HSE06-D3(BJ)//r²SCAN+rVV10 run on bare (0001) surface of α-Al2O3, reaction Al(CF3COO)2* + CF3COOH(g) → Al(CF3COO)3* + H* (on O) at a top Al atom (originally bonded to 3 O), cell area 1.37 nm² (remark: not checked against measurements; a state may be metastable) finished: energy of reaction for ligand uptake = -2.16 eV
B2GP-PLYP-D3(BJ)//ωB97X-D3(BJ) run on IrHCl + H⁻ channel of DEA to gaseous IrH2Cl (remark: not checked against measurements) finished: thermochemical threshold E_th(0 K) = 2.57 eV
LAK with a full core hole on r²SCAN geometries run on amorphous multicomponent oxide with In, Ga and Zn cations in a mole ratio of 1:3:6, O atom (neighbours Ga at 1.87 Å (which has 4 O), Zn at 1.95 Å (4 O), Zn at 2.10 Å (4 O), Zn at 2.11 Å (4 O)), sample 4, generated by quenching, no defect introduced, smeared by 1 eV, energy axis anchored to the peak position measured for ZnO (remark: such values missed their lab check; a learned potential made the glass) finished: rising-edge energy at 0.25 Mb in the O K-edge absorption spectrum = 532.25 eV, center of mass of the O K-edge XAS spectrum between 528 and 548 eV = 538.67 eV, O K-edge XANES peak energy (peak 1 of 3) = 534.6 eV, energy of the 2nd of 3 peaks in the O K-edge XANES = 538.4 eV, energy position of peak 3 of 3 in the O K-edge absorption spectrum = 544.5 eV
DD-r²SCAN run on diamond cubic Si in Fd-3m, B on Si's site next to interstitial Si, in its lowest form at each charge finished: relaxation volume of the defect with charge +1, electron chemical potential at the VBM = -3.4 Å3, ΔV_rel (q = +1, E_F = E_C) = -6.1 Å3, change in formation energy per unit tensile biaxial strain in the (001) plane for charge state +1 with the Fermi level at the valence band maximum = 27 meV/%, strain sensitivity of the defect formation energy under [110] uniaxial tensile stress, signed minimum over orientations (q = +1, Fermi level at VBM) = 3 meV/%, formation energy change per unit tensile strain under [110] uniaxial stress, highest value over orientations, q = +1, E_F at the valence band maximum = 22 meV/%
RPBE//rev-vdW-DF2 run on CoO(EtCp) adsorbed on Co(0001) (remark: the same calculation in rev-vdW-DF2 missed its lab check) finished: ΔE_form (ref. Co(s), CH4(g), H2O(g), H2(g)) = 8.14 eV
r²SCAN-D4//ωB97X-D3(BJ) run on gas-phase dissociative electron attachment e⁻ + RhCp(SMe2) → RhCp⁻ + Me2S (remark: not checked against measurements; a ground state's spin is unsure) finished: thermochemical threshold E_th(0 K) = 0.77 eV
PBEsol + harmonic transition-state theory on rescaled r²SCAN geometries and vibrations run on Cu in Fm-3m, F migration by the interstitial mechanism (remark: not checked against measurements; most of the impurity would be trapped at vacancies, so a measured diffusivity would be lower) finished: log10 of the diffusion coefficient in m²/s at 100 °C = -9.6, log10 of the diffusion coefficient in m²/s at 400 °C = -8.4, log10 of the diffusion coefficient in m²/s at 800 °C = -7.8, diffusion activation energy Q (from the slope of the Arrhenius plot at 400 °C) = 0.21 eV, log10 of the diffusion pre-exponential factor D_0 (m²/s) at 400 °C = -6.8
HSE06 on r²SCAN geometries run on amorphous InGaZnO4, O atom (neighbours Ga at 1.90 Å (which has 4 O), In at 2.12 Å (5 O), In at 2.30 Å (5 O), In at 2.59 Å (6 O); 3.93 Å from the defect) at an O vacancy (charge +2; the missing O was bonded to 1 In, 1 Ga and 1 Zn; nearest metals In at 2.2 Å, Ga at 2.4 Å, Zn at 2.7 Å, Zn at 2.8 Å and In at 3.2 Å) (remark: such values missed their lab check; a learned potential made the glass; the sign means little, as η is near 1) finished: ¹⁷O quadrupole coupling constant (C_Q) = 3.69 MHz, quadrupolar asymmetry = 0.83
HSE06 on r²SCAN geometries run on amorphous gallium zinc oxide with an atomic Ga:Zn ratio of 2:1, Ga atom (bonded to 4 O; 2.95 Å from the defect) at an O vacancy (charge +2; the missing O was bonded to 2 Ga and 1 Zn; nearest metals Zn at 2.6 Å, Ga at 2.9 Å, Ga at 3.0 Å, Ga at 3.1 Å and Ga at 3.2 Å) (remark: such values missed their lab check; a learned potential made the glass) finished: C_Q(⁷¹Ga) = -31.0 MHz
B3LYP-D4/C-PCM run on second intermediate in the aqueous oxidation of the Si-Si bond of SiH2(OH)-Si(SiH3)2GeH3 (a cluster model of SiGe) by H2O2, 3 further explicit waters, etchant at 1 mol/L, multistep oxidation; at this point: adduct finished: Si–Si_LG distance (LG: leaving group) = 2.359 Å
LAK + Boltzmann transport with a constant relaxation time run on Zr2NiP2 in P63/mmc, r2SCAN structure (remark: the same calculation in r2SCAN missed its lab check on Hall coefficients for a constant mean free path) finished: normal Hall coefficient at 295 K (low field along a, negative for n-type conduction) = -28.8 ×10⁻¹⁰ m³/C, ordinary part of the weak-field Hall coefficient at 295 K for H//c (R_H < 0 if electron-like) = -20.3 ×10⁻¹⁰ m³/C, direction-averaged ordinary low-field Hall coefficient R_H at 295 K (negative for electrons) = -26.0 ×10⁻¹⁰ m³/C
rev-vdW-DF2 run on dissociation of adsorbed SiClF3 into adsorbed SiClF2 and an adsorbed F atom on Si-terminated MnP-type RhSi(011) (axes b < a < c) (remark: this method missed its lab check) finished: activation energy from the adsorbed reactant = 0.73 eV, E_TS − E(gas-phase reactant) = 0.42 eV
optB88-vdW//rev-vdW-DF2 run on the reaction CH2C(O)O* + O* → CHC(O)O* + OH* on Rh(211) (remark: the same calculation in rev-vdW-DF2 missed its lab check) finished: reaction barrier referenced to the separately adsorbed reactants = 1.52 eV
ωB97M-V//ωB97X-D3(BJ) run on gaseous Me2NNH2, name: 1,1-dimethylhydrazine finished: contribution of nitrogen 2p atomic orbitals to the molecular orbital that loses an electron on vertical ionization = 69 %, contribution of hydrogen 1s atomic orbitals to the molecular orbital that loses an electron on vertical ionization = 20 %, contribution of nitrogen 2s atomic orbitals to the molecular orbital that loses an electron on vertical ionization = 6 %, RMS radius of the vertically ionized orbital = 1.4 Å
transition-state theory on rev-vdW-DF2//r²SCAN+rVV10 run on bare Mo(110) slab, bis(ethylcyclopentadienyl)ruthenium adsorbed on a full inhibitor layer of pyridine (bound by pyridine → C5H4N* + ½ H2; 4.6 per nm²), supercell area of 1.54 nm² (remark: not checked against measurements; with estimated vibrations) finished: activation energy for molecular desorption from the Arrhenius equation at 250 °C = 0.55 eV, log10[k_des,mol (s⁻¹)] at 150 °C = 11.6, log10[k_des,mol (s⁻¹)] at 250 °C = 12.9
rev-vdW-DF2 run on SiH3F* ⟶ SiH2F* + H* at the Si-terminated (011) facet of PtSi (lattice constants b < a < c) finished: d_TS(Si-H), breaking bond = 1.69 Å, magnitude of the TS imaginary frequency with the slab atoms held fixed = 156 cm^-1, net Bader charge on the adsorbate in the activated complex = -0.20 e, ZPVE correction to the forward barrier height = -0.03 eV
harmonic transition-state theory on optB88-vdW//rev-vdW-DF2 run on reaction IrO(EtCp)* → Ir(EtCp)* + O* on Ir(111) (remark: the same calculation in rev-vdW-DF2 missed its lab check on barriers) finished: log₁₀ of the forward rate constant k_f (s⁻¹) at 200 °C = 9.6, log₁₀ of the forward rate constant k_f (s⁻¹) at 300 °C = 10.4, log₁₀ of the forward rate constant k_f (s⁻¹) at 400 °C = 10.9, base-10 logarithm of the per-site reverse rate constant in s⁻¹ at 300 °C and unit coverages = 6.3
rev-vdW-DF2 run on splitting of adsorbed N2 into 2 adsorbed nitrogen atoms on the ruthenium (0001) surface carrying 9.8 NH species per square nanometer, A = 1.02 nm² (remark: not checked against measurements; the layer rearranges into a higher form than its reference, and a lower one may exist) finished: reaction energy for separately adsorbed reactants and products = 0.41 eV
HSE06 on r²SCAN geometries run on amorphous multicomponent oxide with In, Ga and Zn cations in a mole ratio of 2:2:1, Zn atom (bonded to 4 O at 1.89 to 2.08 Å), defect-free, melt-quenched sample 2 (remark: such values missed their lab check; a learned potential made the glass) finished: ⁶⁷Zn C_Q = 23.6 MHz
transition-state theory on optB88-vdW//r²SCAN+rVV10 run on amorphous HfO2 surface with an OH density of 6.7 nm⁻², reaction O-H* + SiPh(OMe)3 → O-SiPh(OMe)2* + MeOH (SiPh(OMe)3 = trimethoxy(phenyl)silane), surface cell area 1.19 nm², p = 10 Pa (remark: r2SCAN+rVV10 missed its lab check on sticking probabilities; one patch of a glass that a learned potential made; the saddle covers only part of the step) finished: log10(k_rev/s⁻¹) at 250 °C = 7.8, log10 of the reaction probability per impingement at T = 250 °C = -0.1
ωB97M-V//ωB97X-D3(BJ) run on Re(O)H + O⁺ + 2e⁻ channel in the electron ionization of gas-phase ReO2H (remark: not checked against measurements; a ground state's spin is unsure) finished: thermochemical threshold E_th(0 K) = 20.40 eV
ωB97M-V//ωB97X-D3(BJ) run on the gas-phase reaction Ru(EtCp)2 + SiH(NH2)3 → RuH(EtCp) + Si(NH2)3(cyclo[C(CH2CH3)CHCHCHCH]), second reactant: a molecular model of a hydride on nitride; surface modeled: silicon nitride (remark: not checked against measurements; the saddle lies below the separated products; another of the model's groups binds in the highest saddle, which may lie too low) finished: activation enthalpy at 298 K relative to the separated reactants on the singlet surface = 218.2 kJ/mol
HSE06 on r²SCAN geometries run on amorphous multicomponent oxide with In, Ga and Zn cations in a mole ratio of 1:3:2, O atom (bonded to 1 In and 2 Ga; 3.90 Å from the defect) at interstitial H (charge -1; as a hydroxyl; nearest metals Ga at 2.4 Å, Zn at 2.5 Å, Zn at 2.5 Å, Zn at 2.7 Å and Ga at 2.7 Å) (remark: such values missed their lab check; a learned potential made the glass; metals trap two of the electrons, and in HSE06 such forms are almost never as stable as charge +1; includes a lasting rearrangement of the glass) finished: ¹⁷O quadrupole coupling constant (C_Q) = 6.08 MHz
rev-vdW-DF2//r²SCAN+rVV10 run on single-silanol-terminated (101) surface of α-cristobalite SiO2 with a hydroxyl density of 4.9 nm⁻², etch step (*O)3SiF + HF(g) + iPrOH(g) → (*O)2SiF2 + *OH + CH3(CH(CH3)(OH))(g) (HF breaking the Si-O back bond, with iPrOH as the proton's relay), in-plane cell area of 1.63 nm² (remark: not checked against measurements) finished: total binding energy of the two coadsorbed reactants relative to the free molecules and surface (negative if bound) = -1.38 eV, ΔE_rxn with reactants and products at infinite separation = 0.15 eV, reaction energy ΔE at the most favourable site found (isolated reactants to isolated products) = -0.35 eV, reaction energy before product desorption (relative to isolated reactants) = -0.55 eV